- AcNiIrInGa in P4/nmm, #129: r2SCAN G 43 GPa, tensile modulus 114 GPa
- ordered Na₀.₅Li₀.₅Mg₂GaTe₄ in P-42m, #111: r2SCAN+rVV10 G 11 GPa, tensile modulus 30 GPa
- LaAl(BO₃)₂ in R-3, #148: r2SCAN G 62 GPa, tensile modulus 164 GPa
- Ti₄Hg₂C₃ in P-3m1, #164: r2SCAN G 69 GPa, tensile modulus 179 GPa
- NaLa₂FeO₆ in P2₁/c, #14: r2SCAN+U G 58 GPa, tensile modulus 147 GPa
- LaZr2N3 in P63/mmc: r2SCAN G 132 GPa, tensile modulus 325 GPa
- MgBe₂N₂ in P-3m1, #164: r2SCAN G 181 GPa, tensile modulus 416 GPa
- Sr₂Al₇Ge in P4/mmm, #123: r2SCAN G 22 GPa, tensile modulus 59 GPa